DFT results

MS-B86bl run on AlCaSiN3 (P21, No. 4) finished: formation energy = -1.23 eV/atom
r2SCAN+rVV10 run on MgSrBa2S4 (Cmmm, No. 65) (remark: doubtful: it includes the strain energy of another functional's geometry) finished: formation energy = -2.11 eV/atom
PET-MAD-S 1.6 (machine-learned potential) run on Zn4Au4Ca2SrBa (C2/m, No. 12) finished: formation energy = -0.62 eV/atom
PET-OMAD-S (machine-learned potential) run on Zn2CuSc (Fm-3m, No. 225) finished: formation energy = -0.28 eV/atom